DFT results

La<sub>4</sub>NiSe<sub>3</sub> in P2/c
functional: r2SCAN+rVV10
shortest La–Ni bond length: 2.73 angstrom
shortest La–Se bond length: 2.99 angstrom

In14GaBi in P4/mmm
functional: r2SCAN
shortest In–Ga bond length: 3.24 angstrom
closest In–In contact distance: 3.26 angstrom
shortest In–Bi bond length: 3.34 angstrom

Ca2Pd3CuSb4 in P-4m2
functional: r2SCAN
shortest Pd–Sb bond length: 2.60 angstrom
shortest Cu–Sb bond length: 2.67 angstrom
shortest Ca–Sb bond length: 3.38 angstrom

CaAu<sub>2</sub>Zn<sub>9</sub> in I4<sub>1</sub>/amd
functional: r2SCAN
closest Zn–Zn contact distance: 2.56 angstrom
shortest Au–Zn bond length: 2.63 angstrom
shortest Ca–Zn bond length: 3.31 angstrom

LiCaPuF<sub>8</sub> in C2
functional: r2SCAN+U
shortest Li–F bond length: 1.98 angstrom
shortest Pu–F bond length: 2.11 angstrom
shortest Ca–F bond length: 2.28 angstrom

C<sub>8</sub>H<sub>11</sub>Cl<sub>2</sub>CuN<sub>2</sub> in P-1
functional: r2SCAN+rVV10
shortest N–H bond length: 1.02 angstrom
shortest H–C bond length: 1.08 angstrom
shortest N–C bond length: 1.33 angstrom
shortest Cu–C bond length: 2.01 angstrom
shortest Cu–Cl bond length: 2.25 angstrom
shortest H–Cl bond length: 2.27 angstrom

K<sub>3</sub>MoCl<sub>6</sub> in P2<sub>1</sub>/c
functional: r2SCAN+U+rVV10
shortest Mo–Cl bond length: 2.45 angstrom
shortest K–Cl bond length: 2.97 angstrom

Ba3Rh6PtB2 in R-3m
functional: r2SCAN
shortest Rh–B bond length: 2.17 angstrom
shortest Rh–Pt bond length: 2.85 angstrom
shortest Ba–Rh bond length: 3.17 angstrom
shortest Ba–Pt bond length: 3.30 angstrom

CdSnCl<sub>4</sub> in P2/m
functional: r2SCAN+rVV10
shortest Cd–Cl bond length: 2.65 angstrom
shortest Sn–Cl bond length: 2.84 angstrom

Tb2Ni2Sn in P4/mbm
functional: r2SCAN
closest Ni–Ni contact distance: 2.47 angstrom
shortest Tb–Ni bond length: 2.81 angstrom
shortest Ni–Sn bond length: 2.92 angstrom

LiAgPdCl<sub>6</sub> in P4<sub>2</sub>nm
functional: r2SCAN
shortest Pd–Cl bond length: 2.34 angstrom
shortest Li–Cl bond length: 2.52 angstrom
shortest Ag–Cl bond length: 2.56 angstrom

Na<sub>3</sub>TlCl<sub>6</sub> in P-31c
functional: r2SCAN+rVV10
shortest Tl–Cl bond length: 2.60 angstrom
shortest Na–Cl bond length: 2.73 angstrom

Rb<sub>2</sub>PbHfS<sub>4</sub> in C2/c
functional: r2SCAN+rVV10
shortest Hf–S bond length: 2.50 angstrom
shortest Pb–S bond length: 2.92 angstrom
shortest Rb–S bond length: 3.24 angstrom

K6NiBr8 in Fm-3m
functional: r2SCAN+U+rVV10
shortest Ni–Br bond length: 2.63 angstrom
shortest K–Br bond length: 3.21 angstrom

GdMnO3 in Pnma
functional: r2SCAN+U
shortest Mn–O bond length: 1.92 angstrom
shortest Gd–O bond length: 2.29 angstrom

TaCoPd in C2/m
functional: r2SCAN
closest Co–Co contact distance: 2.47 angstrom
shortest Ta–Co bond length: 2.54 angstrom
shortest Ta–Pd bond length: 2.69 angstrom

PtAl<sub>4</sub>B in I4<sub>1</sub>/amd
functional: r2SCAN
shortest Al–B bond length: 2.41 angstrom
shortest Pt–Al bond length: 2.50 angstrom

C<sub>20</sub>H<sub>20</sub>Cu<sub>5</sub>N<sub>6</sub>O<sub>14</sub> in P-1
functional: r2SCAN+rVV10
shortest O–H bond length: 0.97 angstrom
shortest C–H bond length: 1.08 angstrom
shortest C–O bond length: 1.25 angstrom
closest N–N contact distance: 1.32 angstrom
closest C–C contact distance: 1.38 angstrom
shortest Cu–O bond length: 1.89 angstrom

LaInCl<sub>4</sub> in Pnma
functional: r2SCAN+rVV10
shortest La–Cl bond length: 2.89 angstrom
shortest In–Cl bond length: 3.05 angstrom

K2AuVSe4 in Fddd
functional: r2SCAN+rVV10
shortest V–Se bond length: 2.31 angstrom
shortest Au–Se bond length: 2.57 angstrom
shortest K–Se bond length: 3.31 angstrom

Rb<sub>2</sub>HfBr<sub>5</sub>F in I4mm
functional: r2SCAN+rVV10
shortest Hf–F bond length: 1.93 angstrom
shortest Hf–Br bond length: 2.62 angstrom
shortest Rb–Br bond length: 3.67 angstrom

CdAlSbSe in R3m
functional: r2SCAN+rVV10
shortest Al–Se bond length: 2.42 angstrom
shortest Al–Sb bond length: 2.65 angstrom
shortest Cd–Se bond length: 2.69 angstrom

Ti<sub>2</sub>PdCu in Pmmm
functional: r2SCAN
closest Ti–Ti contact distance: 2.63 angstrom
shortest Ti–Cu bond length: 2.72 angstrom
shortest Pd–Cu bond length: 2.75 angstrom

Ca<sub>6</sub>GaSb<sub>2</sub> in P-62m
functional: r2SCAN+rVV10
shortest Ca–Ga bond length: 3.11 angstrom
shortest Ca–Sb bond length: 3.14 angstrom